rev-vdW-DF2 gives the saddle point for O migration into the W(110) surface (O adlayer at 10.5 atoms nm⁻², 6 per cell, its weakest-bound atom between the most stable site no deeper than 2.15 Å and the most stable site 2.15–4.3 Å deep, other adatoms left on the surface) a maximum displacement d_max of any host atom in response to all O in the supercell of 0.30 Å and an energy cost of the host-lattice distortion caused by all O atoms in the cell together of 2.34 eV.